DFT results

r2SCAN meta-GGA gives Ti3B2 [Cmmm] a formation energy from the elements of -0.66 eV atom⁻¹.

r2SCAN+rVV10 gives LiMg2AlTe4 [I-42m] a crystal density of 3.89 g/cm3, an energy relative to competing phases of 4 meV/atom and a cohesive energy of the solid of 3.30 eV atom⁻¹.

r2SCAN meta-GGA gives PtGaAlO5 [P63mc] a total magnetic moment per atom of 0.00 μB per atom.

r2SCAN+rVV10 gives InVO4 [Cmcm] a formation energy from the elements of -2.31 eV atom⁻¹.

HSE06 hybrid DFT gives Ga2TeSe2 [Cc] a computed E_g^dir of 1.34 eV.

r2SCAN meta-GGA gives BaSnNbN3 [C2] an atomic volume of 19.2 Å3/atom.

r2SCAN meta-GGA gives Ag2HfO3 [P63cm] (ISPIN = 1) a computed E_g^dir of 1.57 eV.

r2SCAN+U gives Ag3NiNbO5 [P-1] (remark: the magnetic order is undecided) a maximum atomic magnetic moment μ_max of 1.68 Bohr magnetons, a saturation magnetization of 0.09 T and an energy by which FM order is favored over the best competing order of -2 meV per magnetic atom.

HSE06 with spin-orbit coupling gives Sb4Po4SeS [P2/m] an energy gap E_g from HSE06 with spin-orbit interaction of 0.00 eV and an E_inv (HSE06, negative for inverted bands) of -0.83 eV.

PBEsol+DMFT at 600 K, paramagnetic predicts that spinel Cu2GeO4 [I41/amd] (double counting: following, bands: pbesol, kelvin: 600) has a DMFT long-time local moment along one axis in the paramagnetic state, maximum over sites of 0.90 Bohr magnetons and a largest DMFT instantaneous local moment m_inst along the spin quantisation axis of 0.95 Bohr magnetons.

r2SCAN meta-GGA predicts that the (110) surface of Al2VO4 [Imma] (remark: may be polar) has a γ_surf of 1.60 J m-2.

r2SCAN meta-GGA predicts that Sr3HfO5 [P-4n2] has a crystal density of 6.04 g/cm3, an energy relative to competing phases of 46 meV/atom and a cohesive energy of the solid of 6.19 eV atom⁻¹.

HSE06 hybrid DFT predicts that MnRu2O6 [P-31m] (remark: the magnetic order is undecided) has a maximum atomic magnetic moment μ_max of 4.04 Bohr magnetons, a saturation magnetization of 0.12 T and an energy by which FM order is favored over the best competing order of -209 meV per magnetic atom.

r2SCAN+U gives Cu3Ti2Ta2O12 [C2/m] an atomic volume of 10.9 Å3/atom.

r2SCAN meta-GGA predicts that the (10-2) face of Pb3Os2O8 [P2/m] (remark: may be polar) has a γ_surf of 0.41 J m-2.

r2SCAN+U gives NaFe3O5 [F23] a K_0 of 47 GPa.

DFT (PBEsol) gives the (114) face of MgNi3Pd4 [P4/mmm] a γ_surf of 1.71 J m-2.

r2SCAN meta-GGA predicts that Sc2AlN3 [R3m] has a formation energy from the elements of -1.81 eV atom⁻¹.

r2SCAN+U predicts that Y3FeO6 [Cmc21] has a crystal density of 5.22 g/cm3 and an energy relative to competing phases of 16 meV/atom.

r2SCAN meta-GGA gives TiIr2O6 [C2/m] a formation energy from the elements of -1.56 eV atom⁻¹.

G0W0 with the Bethe-Salpeter equation (from r2SCAN) predicts that C14H6N6Se [P-1] (remark: estimated for the indirect exciton, with the direct one at 0.99 eV) has a computed optical energy gap from BSE on top of G0W0 of 0.91 eV.

r2SCANh gives Li6Mg6GaAlP8 [I-4m2] a total magnetic moment per atom of 0.00 μB per atom.

r2SCAN meta-GGA predicts that AgBSe2 [I-42d] has a total magnetic moment per atom of 0.00 μB per atom.

DFT (PBEsol) gives Sr7Ni2Pd15 [P-3m1] a formation energy from the elements of -0.52 eV atom⁻¹.